First-principles data

| crystal | symmetry | system | functional | remark | result | experiment |
|---|---|---|---|---|---|---|
| In₃Al₂N₂As₃ | No. 44 | - | PET-MAD-S 1.6+D3(BJ) (machine-learned potential) | - | lowest q = 0 optical phonon frequency ν_opt (minus sign if imaginary) 42.70 1/cm | - |
| SnCd₃Se₄ | No. 139 | - | DFT-r2SCAN | - | cell volume per atom 24.0 Å^3/atom | - |
| ScZrNO₂ | No. 74 | - | DFT-HSE06 | - | absorption edge at α = 10 μm⁻¹ 3.421 eV; optical reflectance for 589 nm light 18.59 %; RI at 589 nm 2.511; extinction coefficient κ (λ = 589 nm) 0.097; RI at 193 nm 1.939; extinction coefficient κ (λ = 193 nm) 1.238 | - |
| Hf3TiO8 | P-4m2 | - | DFT (LDA) | - | computed VBM–CBM gap 2.26 eV | - |
| Ca₃Mg₂Cu₂P₄ | No. 164 | - | DFT-HSE06 | - | absorption edge at α = 10 μm⁻¹ 2.616 eV; optical reflectance for 589 nm light 31.19 %; RI at 589 nm 3.529; extinction coefficient κ (λ = 589 nm) 0.044; RI at 193 nm 1.969; extinction coefficient κ (λ = 193 nm) 2.280 | - |
| TaNbO | P4mm | - | HSE06+D3(BJ) | - | lowest q = 0 optical phonon frequency ν_opt (minus sign if imaginary) 74.90 1/cm | - |
| VNi | No. 123 | [001] axis strained uniaxially by +0.5% | MACE-MPA-0 (machine-learned potential) | - | cell volume per atom 12.1 Å^3/atom | - |
| Rb₃TaS₄ | No. 217 | - | rMGGAC | - | me* 1.00 m_e | - |
| Te₂Se | No. 186 | +3% strain along the [0001] axis, no transverse cell relaxation | TASK | - | computed lowest direct bandgap 1.080 eV | - |
| CsTlCu₂I₄ | No. 23 | - | DFT-HSE06 | - | computed VBM–CBM gap 4.02 eV | - |
| AgHgInTe₃ | No. 1 | ordering with Cm symmetry, 71% of pairs unlike | DFT-PBEsol | - | computed VBM–CBM gap 0.00 eV | - |
| IrNiCuAl | No. 47 | - | DFT-HSE06 | doubtful: it includes the strain energy of another functional's geometry | ΔHf -0.42 eV per atom | - |
| BaSr₃O₃ | No. 44 | (001) biaxial strain, ε∥ = +1%, ε⊥ = 0 | PBEsol+D3(BJ) | - | computed lowest direct bandgap 0.270 eV | - |
| Y₂CuAgSe₄ | No. 6 | - | MACE-MPA-0 (machine-learned potential) | without LO-TO splitting | highest Γ-point phonon frequency 210 1/cm | - |
| hexagonal-diamond Ge | No. 194 | +3% shear deformation between [0001] and [11̄00] | r2SCAN+SOC | - | computed VBM–CBM gap 0.00 eV | - |
| InAl6P7 | R3m | +2% uniaxial strain along [11-20] | DFT-PBEsol | - | me* 0.35 m_e | - |
| Pt₄Au₃ | No. 146 | - | DFT-r2SCAN | - | computed VBM–CBM gap 0.00 eV | - |
| BaCaPBr | No. 166 | - | SevenNet-0 (machine-learned potential) | - | elastic stiffness constant C44 17.43 GPa; polycrystalline Poisson's ratio ν (Hill average) 0.312; polycrystalline longitudinal sound velocity 3.393 km s⁻¹; transverse sound velocity vt of the polycrystalline aggregate 1.774 km s⁻¹; Debye characteristic temperature from elastic data 181.9 K | - |
| tetragonal GeS₂ | No. 122 | - | WC | - | computed lowest direct bandgap 2.339 eV | - |
| LaFeSnN | No. 129 | without spin polarization | DFT-r2SCAN | - | cell volume per atom 18.3 Å^3/atom | - |
| MnRu₂As | No. 123 | parallel spin alignment | HISS | - | D(E) averaged from about 0.4 eV below to about 0.4 eV above EF 0.439 states/eV per atom; spin polarization around the Fermi energy 58.49 %; highest spin moment of any atom 4.074 Bohr magnetons | - |
| CsCl-type NiMn | - | [001] axis strained uniaxially by -1% | PBEsol+SOC | - | computed VBM–CBM gap 0.00 eV | unstrained NiMn (L1_0, P4/mmm): band gap = 0 eV (a metal, no gap) |
| SbAlO3 | R3m | - | DFT-HSE06 | - | cell volume per atom 11.4 Å^3/atom | - |
| MgCu₇S₅Se₃ | No. 156 | - | SevenNet-0 (machine-learned potential) | - | lowest q = 0 optical phonon frequency ν_opt (minus sign if imaginary) 18.11 1/cm | - |